Computed values

## Cu$_2$ZnGeO$_4$ (space group P2/c, No. 13)
r²SCAN results
shear elastic modulus: 58 GPa
Young's modulus of elasticity: 156 GPa

## Y$_2$MgTe$_4$ (space group Pnma, No. 62), neutral yttrium monovacancy (VY), Y-rich
r2SCAN+rVV10 results
E$_{form}$: 6.95 eV

## Ba8Sr8Ca7GdMo8O47N (space group P1)
r²SCAN results
formation energy per atom: -2.90 eV per atom

## AgGaV$_2$O$_7$ (space group C2, No. 5)
HSE results
formation energy per atom: -1.99 eV per atom

## Ca$_7$Mg$_2$Sb$_2$Te$_6$ (space group P$\bar{3}$m1, No. 164)
r2SCAN+rVV10 results
calculated E$_{gap}$: 1.59 eV

## TaMoS$_3$(10$\bar{1}$) surface (space group P2$_1$/m, No. 11), slab: large
BEEF-vdW, on RPBE's structures results
E$_{ads}$(H) from BEEF-vdW: 0.05 eV
E$_{ads}$(N) from BEEF-vdW: 0.29 eV
E$_{ads}$(H) − E$_{ads}$(N) (BEEF-vdW): -0.24 eV

## MgBe$_3$Te$_4$ (space group P6$_3$mc, No. 186)
r2SCAN+rVV10 results
density: 4.66 g/cm³
energy relative to the most stable decomposition products: 56 meV per atom
cohesion energy: 3.48 eV per atom

## Ag$_7$NiAl$_7$HfTe$_{16}$ (space group P2, No. 3)
HSEsol results
cell volume per atom: 29.4 Å3/atom

## BaSiO3 (space group P212121)
r²SCAN results
density: 4.41 g/cm³
energy relative to the most stable decomposition products: 15 meV per atom
cohesion energy: 6.27 eV per atom
experimental value: density = 4.399 g/cm³ (orthorhombic, 298 K)

## Ag$_6$BiSbS$_8$ (space group P$\bar{4}$2m, No. 111)
r2SCAN+rVV10 results
cell volume per atom: 24.2 Å3/atom

## Mg7Sc14Ti2Te28Se4 (space group Cm)
r2SCAN+rVV10 results
net magnetic moment μ: 0.00 μB/atom

## lithium strontium orthosilicate (Li$_2$SrSiO$_4$) (space group P3$_1$21, No. 152)
PBEsol, at the ground state's structure results
estimated depth of the Ce³⁺ 5d level below the conduction band edge: 1.01 eV

## Hg$_3$As$_4$O$_{12}$I$_2$ (space group P$\bar{1}$, No. 2)
HSE results
calculated minimum direct band gap: 2.14 eV
calculated band gap with SOC: 1.84 eV

## Sr$_5$PtSe$_4$ (space group R$\bar{3}$m, No. 166)
r2SCANh results
cell volume per atom: 30.4 Å3/atom

## Ti2Be3Ga (space group P63/mmc), (11-20) surface
r²SCAN results
surface energy per unit area: 2.35 J m-2

## orthorhombic yttrium tungstate
HSE results
calculated minimum direct band gap: 6.23 eV
calculated band gap with SOC: 6.16 eV

## Mg$_3$Hf$_5$O$_{13}$(40$\bar{4}$1) surface (space group R$\bar{3}$, No. 148)
r²SCAN results
surface energy per unit area: 1.01 J m-2

## Y11AgNb3ReO28 (space group P1), (001) surface
r²SCAN results
remark: may be polar
surface energy per unit area: 0.98 J m-2

## La$_2$SnS$_5$ (space group Pbam, No. 55)
r2SCAN+rVV10 results
net magnetic moment μ: 0.00 μB/atom

## In$_4$GeS$_8$ (space group F$\bar{4}$3m, No. 216)
r²SCAN results
bulk modulus: 53 GPa

## BiInS (space group C2/m, No. 12)
HSE results
calculated minimum direct band gap: 0.79 eV

## Mn3N (space group I4/mmm)
r²SCAN results
net magnetic moment μ: 0.00 μB/atom

## Fe$_6$Sb$_6$O$_{17}$ (space group P$\bar{4}$, No. 81)
r2SCAN+U results
density: 5.30 g/cm³
energy relative to the most stable decomposition products: 50 meV per atom

## Rb$_2$Ba$_{22}$Si$_8$O$_{39}$ (space group P4/m, No. 83)
r²SCAN results
bulk modulus: 75 GPa

## K$_2$Ba$_3$Bi$_3$ (space group P6$_3$/mcm, No. 193)
r2SCAN+rVV10 results
shear elastic modulus: 8 GPa
Young's modulus of elasticity: 21 GPa

## Mo$_2$Se$_3$S$_4$(113) surface (space group C2, No. 5)
r2SCAN+rVV10 results
remark: may be polar
surface energy per unit area: 0.58 J m-2

## Pd$_{19}$Ga$_2$Te$_{30}$Br$_6$ (space group P$\bar{1}$, No. 2)
r2SCAN+rVV10 results
exfoliation energy (E$_{exf}$): 14.1 meV/Å²

## Ti$_5$CuAl$_3$ (space group P6$_3$/mcm, No. 193)
r²SCAN results
bulk modulus: 118 GPa

## LiGaSn(11$\bar{2}$0) surface (space group P6$_3$mc, No. 186)
r²SCAN results
surface energy per unit area: 0.65 J m-2

## Co$_2$NiPt$_3$ (space group P2$_1$/m, No. 11)
r²SCAN results
net magnetic moment μ: 1.04 μB/atom

## Cu$_3$Sc$_2$AlO$_6$ (space group R$\bar{3}$c, No. 167)
HSE results
calculated E$_{gap}$: 3.57 eV

## PbAs$_2$O$_6$ (space group P$\bar{3}$1m, No. 162)
HSE results
calculated minimum direct band gap: 4.21 eV
calculated band gap with SOC: 3.64 eV